DFT results

Q: What does PET-OMat-S (machine-learned potential) give for MoZnInF6 (space group P312)?
A: The compression modulus is 32 GPa.

Q: What does HSE give for the Rb-In-Pb-Sn compound Rb2In2PbSn (space group #99) ([001], [110] shear strain component = +1.8%)?
A: The calculated bandgap is 0.00 eV.